According to PBEsol, a (1 0 0)-oriented surface of Sr₄CdTl₃ (space group I4/mmm) has a surface energy of 0.58 J/m2.

According to r2SCAN+rVV10, the (101) surface of Cu2MgSnS4 (space group I-4) has a surface energy of 0.68 J/m2.

At the r2SCAN+rVV10 level, a (1 0 0)-oriented surface of BeCdGe₂As₄ (space group I-42m) shows a surface energy of 0.90 J/m2.

At the r2SCAN+rVV10 level, the (001) surface of Na3CuTe2 (space group Pnma) shows a surface energy of 0.42 J/m2.

At the r2SCAN+rVV10 level, a (1 0 0)-oriented surface of Na₂S (space group Pnma) shows a surface energy of 0.48 J/m2.

At the r2SCAN+rVV10 level, a (2 0 1)-oriented surface of Sb₂S₃ (space group Pnma) shows a surface energy of 0.30 J/m2.

At the r2SCAN level, a (1 1 2)-oriented surface of Be₂GeSiAs₄ (space group I-4) (remark: may be polar) shows a surface energy of 1.14 J/m2.

According to r2SCAN, a (1 1 1)-oriented surface of Pb₂HfZrO₆ (space group Cm) has a surface energy of 1.17 J/m2.

According to r2SCAN+rVV10, a (0 1 0)-oriented surface of Nb₂O₂(Se₂O₅)(SeO₃)₂ (space group Pc) has a surface energy of 0.75 J/m2.

At the r2SCAN+rVV10 level, a (01-12)-oriented surface of Rb₃CuTe₂ (space group R-3c) shows a surface energy of 0.26 J/m2.

At the r2SCAN level, a (4 1 1)-oriented surface of V₈Ni (space group I4/mmm) (spin polarization neglected) shows a surface energy of 2.94 J/m2.

At the r2SCAN level, a (1 1 2)-oriented surface of AgAuF₄ (space group I4/mcm) shows a surface energy of 0.31 J/m2.